According to HSE06 on r2SCAN geometries, a Zn atom (bonded to 4 O; 3.98 Å from the defect) at an O vacancy holding one H (charge +1; as H on metal; the missing O was bonded to 2 In and 1 Ga; nearest metals Ga at 1.8 Å, In at 2.3 Å, In at 2.7 Å, Zn at 3.2 Å and In at 3.5 Å) in low-density amorphous structure of InGaZnO4 at 4.75 grams per cubic centimetre (remark: such values missed their lab check; a learned potential made the glass) has a ⁶⁷Zn C_Q of 31.0 MHz.